First-principles data

compound & space group & system & method & remark & highest optical phonon frequency at Γ [1/cm] \\
\hline
NaNbSe2 & P63/mmc & +2.4% biaxial strain in the (0001) plane & PBEsol & without LO-TO splitting & 304 \\
tetragonal TaBiBa$_{2}$O$_{6}$ & I4/m & +1.2% strain applied along the [001] axis & r²SCAN & without LO-TO splitting & 769 \\